Calculated properties

When a neutral As vacancy (site 2 of 2) in GaAl4P2As3 in I-4m2 (50-atom cell, from the pure elements) is calculated with HSE06 hybrid DFT, the defect formation enthalpy ΔHf is 4.4 eV. When neutral O at an interstitial site in rhombohedral CdZn₆Se₇ in R3m (42-atom supercell, elemental reference states) is calculated with DFT-LDA (remark: doubtful: it includes the strain energy of another functional's geometry), the defect formation enthalpy ΔHf is -0.3 eV. When a neutral vacancy on the vanadium sublattice (site 3 of 3) in monoclinic TaV₅C₆ in C2/m (36-atom supercell, elemental reference states) is calculated with rev-vdW-DF2 (remark: doubtful: it includes the strain energy of another functional's geometry), the defect formation enthalpy ΔHf is 4.7 eV. We ran BEEF-vdW on neutral C at an interstitial site in tetragonal TaV₂W₃ in P4/mmm (24-atom supercell, elemental reference states) and found that its defect formation enthalpy ΔHf is 0.0 eV. When a neutral vacancy on the S sublattice (site 1 of 6) in trigonal MgCdZn₄S₆ in P3m1 (36-atom supercell, elemental reference states) is calculated with r2SCAN meta-GGA, the defect formation enthalpy ΔHf is 4.1 eV. When a neutral vacancy on the F sublattice (site 1 of 3) in monoclinic KFeAgF₆ in C2 (27-atom supercell, elemental reference states) is calculated with GGA-PBEsol, the defect formation enthalpy ΔHf is 2.2 eV. We ran GGA-PBEsol on a neutral S-on-Se antisite (site 1 of 4) in Cd4ZnSSe4 in R3m (30-atom cell, from the pure elements) and found that its defect formation enthalpy ΔHf is -0.2 eV. We ran r2SCAN+rVV10 on a neutral vacancy on the Zr sublattice (3-fold site) in hexagonal Zr₄GaN₃ in P6₃/mmc (48-atom supercell, elemental reference states) (remark: doubtful: it includes the strain energy of another functional's geometry) and found that its defect formation enthalpy ΔHf is 3.7 eV. We ran r2SCAN meta-GGA on neutral antisite Ni on the Cu sublattice in cubic Ni₃CuO in Pm3̄m (40-atom supercell, elemental reference states) (remark: doubtful) and found that its defect formation enthalpy ΔHf is 0.4 eV. When neutral antisite Ga on the Sn sublattice in tetragonal LaCu₂GaSn in P4/nmm (30-atom supercell, elemental reference states) is calculated with r2SCAN meta-GGA, the defect formation enthalpy ΔHf is 0.1 eV. When a neutral vacancy on the S sublattice in rhombohedral LaYPS in R3m (52-atom supercell, elemental reference states) is calculated with r2SCAN meta-GGA, the defect formation enthalpy ΔHf is 5.1 eV. We ran rMS-RPBEl on neutral antisite Zr on the Zn sublattice in cubic ZrCu₂Zn in Fm3̄m (32-atom supercell, elemental reference states) (remark: doubtful: it includes the strain energy of another functional's geometry) and found that its defect formation enthalpy ΔHf is 1.8 eV.